Calculated properties

Q: What does r2SCAN give for Pd2Zn (Pnma)?
A: The density is 10.75 g/cm³, the energy above competing phases is -22 meV/atom, the cohesive energy is 3.70 eV/atom and the states at Fermi level is 0.23 per eV per atom.

Q: What does r2SCAN+rVV10 give for Li2PdI6 (P-31m)?
A: The density is 5.33 g/cm³, the energy above competing phases is 138 meV/atom and the cohesive energy is 2.39 eV/atom.

Q: What does r2SCAN give for Re2NiBe2Si (Cmcm) (without spin polarization)?
A: The bulk modulus is 286 GPa.

Q: What does r2SCAN give for ScMgIn (P3m1)?
A: The formation energy is -0.34 eV/atom.

Task: estimate the r2SCAN+U+rVV10 result for MgCoWCl7 (P2/c).
Answer: volume 26.3 Å³/atom

Q: What does r2SCANh give for Cs2PdAu2(CN)4 (P-1)?
A: The volume is 22.8 Å³/atom.

Q: What does r2SCAN+U give for Cs2NiFeO4 (I-4)?
A: The density is 5.10 g/cm³ and the energy above competing phases is 28 meV/atom.

Task: estimate the r2SCAN result for WCoSi (P4122).
Answer: bulk modulus 292 GPa

Task: estimate the r2SCAN+rVV10 result for TlP (P21/c).
Answer: formation energy 0.01 eV/atom

Task: estimate the r2SCAN result for UC2Te (C2/m).
Answer: density 7.45 g/cm³, energy above competing phases 74 meV/atom, cohesive energy 6.23 eV/atom and states at Fermi level 0.30 per eV per atom

Q: What does PBEsol, at 300 K with vibrations give for Pd4Sn7Bi (P-43m)?
A: The volume at 300 K with vibrations by PBEsol is 23.06 Å³ per atom.

Q: What does r2SCAN+rVV10 give for Ag2InAlSe4 (I-4)?
A: The volume is 25.9 Å³/atom.